PBEsol predicts that a neutral $\mathrm{Vac_{Rb}}$ center (6-fold site) in Rb$_{4}$MnBr$_{6}$ in No. 167 (cell size N$_{atoms}$ = 44) has a cell spin magnetic moment of 19 μB and a maximum atom-resolved spin moment of 4.413 μB.
HSE06 predicts that the Fe$_{4}$Rh$_{5}$Zn(110) surface in No. 123 (6.3 Å thin film) has a magnetic moment per atom of 1.9 μ_B/atom.